First-principles data

DFT (PBEsol) gives HfRhPb (Pnma) a V/N of 20 Å^3/atom. DFT (PBEsol) predicts that ordered PbMg0.5Zn0.5S2 (Pm) (remark: without LO-TO splitting) has a highest-frequency Γ mode without LO–TO splitting of 362 cm-1. evGW@r2SCAN predicts that InGaAl8As4P6 (Pm) has a calculated lowest direct band-gap energy E_dir of 2.102 eV. MACE-MPA-0 (machine-learned potential) predicts that Hf3Zr2C4N (R3m) has a VRH shear modulus G of 191.0 GPa, a modulus of elasticity (Hill average) of 464.9 GPa, a C11 of 530.0 GPa, a C12 of 148.2 GPa, a C13 of 149.1 GPa and a C33 of 512.3 GPa. MACE-MPA-0 (machine-learned potential) predicts that Mn2Fe3Zn3 (Pmmm) has a K0 of 121 GPa. DFT (r2SCAN) gives Ir2Bi5O12 (C2/m) (+0.75% shear strain between [001] and [010]) a D(E) averaged from about 0.4 eV below to about 0.4 eV above EF of 0.296 states/eV per atom, a strain-induced change in total energy of 0.108 meV per atom and a shear stress σs of 0.326 GPa. DFT (r2SCAN) gives LaAlTiO5 (C2/c) (+1.5% biaxial strain in the (001) plane) a V/N of 13 Å^3/atom. DFT-LDA predicts that R-Nb2O5 (+2.4% uniaxial strain along [001], other dimensions held) has a calculated lowest direct band-gap energy E_dir of 2.679 eV. In the lab, unstrained Nb2O5 (orthorhombic, Pbam) shows a band gap of 3.5 eV. SevenNet-l3i5 (machine-learned potential) predicts that MgPb3S2Se2 (R-3m) has a C44 of 35.43 GPa, a Hill-averaged Poisson ratio of 0.311, a polycrystalline P-wave velocity of 3.502 km/s, a shear sound speed (polycrystalline) of 1.834 km/s and a θD from elastic constants of 205.9 K. TM predicts that Mg4ZrAg5 (P4/mmm) has a V/N of 18 Å^3/atom. rev-vdW-DF2 predicts that ordered Cu2Hf0.5Zr0.5Se3 (Pm) (+1.6% uniaxial strain along [010], other dimensions held) has a strain-induced change in total energy of 1.864 meV per atom and an axial stress under uniaxial loading (tensile positive) of 1.811 GPa. DFT (r2SCAN) gives La4As2SbBi (P2/m) (-1.2% uniaxial strain along [100]) a D(E) averaged from about 0.2 eV below to about 0.2 eV above EF of 0.081 states/eV per atom, a strain-induced change in total energy of 1.188 meV per atom and an axial stress under uniaxial loading (tensile positive) of -0.922 GPa.